Calculated properties

The N(O)–V(La) pair in hexagonal lanthana (P-3m1) (charge +2, on the O site with 4 La at 2.37 to 2.45 Å, atom: O with 3 La at 2.28 to 2.32 Å, 2.5 Å from the defect) was studied in r²SCAN, where its QTAIM atomic charge of O in the ground state equals -1.32 e and its change in O Bader charge relative to the perfect crystal equals 0.04 e.
Within r²SCAN, the C(O) defect in tetragonal rutile stannic oxide (charge +2) (remark: the vacancy's electrons may be shared out unevenly) is found to have a net Bader charge of one oxygen atom located 3.4 Å from the centre of the defect of -1.27 e, a net Bader charge of one tin atom located 3.5 Å from the centre of the defect of 2.38 e, a net Bader charge of one oxygen atom located 3.6 Å from the centre of the defect of -1.27 e, a net Bader charge of one oxygen atom located 3.7 Å from the centre of the defect of -1.27 e, a net Bader charge of one oxygen atom located 3.8 Å from the centre of the defect of -1.27 e and a 2-atom average of the O net atomic charge (Bader) at 4.0 Å from the defect center of -1.27 e.
An O atom (bonded to 3 Hf at 2.09 to 2.19 Å and 1 Pt at 2.14 Å; 1.9 Å into the amorphous HfO2 from the electrode's outer plane) in a stack of pair of Pt(111) electrodes separated by amorphous HfO2 was studied in r²SCAN (remark: one small model of the interface; the stack has a lower, rebuilt form), where its oxygen net charge from Bader partitioning of the ground-state density equals -1.23 e and its electron gain Δn at the core-hole site (bands within ~1 eV of E_F) equals -0.02.
The P(O) defect in baddeleyite-type hafnia (charge -1, on the O site with 3 Hf at 2.04 to 2.14 Å) was studied in r²SCAN, where its net Bader charge of one oxygen atom located 3.0 Å from the centre of the defect equals -1.30 e, its net Bader charge of one hafnium atom located 3.1 Å from the centre of the defect equals 2.64 e, its net Bader charge of one oxygen atom located 3.1 Å from the centre of the defect equals -1.35 e, its 2-atom average of the O net atomic charge (Bader) at 3.2 Å from the defect center equals -1.30 e and its net Bader charge of one oxygen atom located 4.7 Å from the centre of the defect equals -1.30 e.
Within r²SCAN, the Te(O) defect in monoclinic gallium(III) oxide (charge 0, on the O site with 3 Ga at 1.84 to 1.94 Å, atom: O with 4 Ga at 1.87 to 2.13 Å, 4.3 Å from the defect) is found to have a QTAIM atomic charge of O in the ground state of -1.31 e and a change in O Bader charge relative to the perfect crystal of 0.00 e.
A surface O atom (bonded to H and Si, and to Hf of the adsorbate; 0.2 Å below the adsorbate-free surface's top heavy atom) beside intact adsorbed HfF4 on dehydrated amorphous SiO2 with strained, exposed Si sites and 1.4 free OH/nm² (coverage 0.69 per nm²) was studied in r²SCAN on r²SCAN+rVV10 geometries (remark: one small patch, and a learned potential made the glass; the surface is metastable, as it has a lower form; partly dissociated, with a bond stretched by over 18%; at best metastable, as a reacted form is lower), where its atoms-in-molecules (AIM) charge on O in the ground state equals -1.45 e and its q_Bader(O) with the core hole (hole charge included) equals -0.84 e.
The Ga(Al)–O(i) pair in α-aluminum oxide (R-3c) (charge 0, atom: O with 1 O at 1.46 Å and 2 Al at 1.84 to 1.91 Å, part of the defect) was studied in r²SCAN, where its QTAIM atomic charge of O in the ground state equals -0.89 e and its change in O Bader charge relative to the perfect crystal equals 0.79 e.
Within r²SCAN on r²SCAN+rVV10 geometries, a surface O atom (bonded to H and 2 Zn; donating an H bond to O; 0.2 Å above the adsorbate-free surface's top heavy atom) beside reacted EtOH (split into C2H5O (on Zn) and H (on O)) on hydroxylated wurtzite ZnO(0001) surface with 5.6 OH per nm² in bridge sites (coverage 0.92 per nm²) (remark: the slab has an unscreened polarization field; other products may be lower) is found to have an atoms-in-molecules (AIM) charge on O in the ground state of -1.33 e and a q_Bader(O) with the core hole (hole charge included) of -0.83 e.
A surface O atom (bonded to 3 Ti, and to Hf of the adsorbate; 0.1 Å above the adsorbate-free surface's top heavy atom) beside intact adsorbed Hf(OMe)4 on fully oxygen-covered TiN(111), with the O adatoms extending the N sublattice and a third of them carrying H (coverage 1.08 per nm²) was studied in r²SCAN on r²SCAN+rVV10 geometries (remark: an idealized termination), where its atoms-in-molecules (AIM) charge on O in the ground state equals -1.35 e and its q_Bader(O) with the core hole (hole charge included) equals -0.85 e.
Within r²SCAN on r²SCAN+rVV10 geometries, a surface O atom (bonded to 3 Zr; 1.7 Å below the surface's top heavy atom; one of 6 alike) of hydroxylated monoclinic ZrO2(-111) slab carrying 2.3 terminal OH groups, 2.3 bridging OH groups and 2.3 H2O molecules per square nanometer of surface is found to have an atoms-in-molecules (AIM) charge on O in the ground state of -1.34 e, a q_Bader(O) with the core hole (hole charge included) of -0.82 e and a CLS_max − CLS_min for O 1s over like atoms (initial state) of 0.27 eV.
Within r²SCAN on r²SCAN+rVV10 geometries, an O atom (in ClMoO2; bonded to Mo) of the adsorbed product of the step MoO2Cl2 → MoO2Cl* + Cl* on Pt(111) (clean surface) (coverage 0.94 per nm²) (remark: the program warned about the relaxation's electronic state; the product may have lower forms) is found to have an atoms-in-molecules (AIM) charge on O in the ground state of -0.77 e, a q_Bader(O) with the core hole (hole charge included) of -0.56 e and a number of electrons gained by the adsorbate on core-hole formation from Bader analysis, which overestimates the charge transfer of 0.81.
Within r²SCAN, the As(Ge) defect in rutile germania (charge -1, atom: O with 2 Ge at 1.84 to 1.85 Å and 1 As at 2.03 Å, 2.0 Å from the defect) is found to have a QTAIM atomic charge of O in the ground state of -1.26 e and a change in O Bader charge relative to the perfect crystal of 0.03 e.